Calculated properties

- Al$_6$Re (space group Cmcm), rhenium-on-aluminum antisite (ReAl), Al at the 8f position: PBEsol + dilute-defect thermodynamics (remark: not checked against measurements) effective defect formation energy in the stoichiometric compound at low temperature 1.75 eV
- scandium trialuminide (space group Pm-3m), aluminum vacancy defect (VAl): r²SCAN + dilute-defect thermodynamics (remark: not checked against measurements) effective defect formation energy in the stoichiometric compound at low temperature 1.24 eV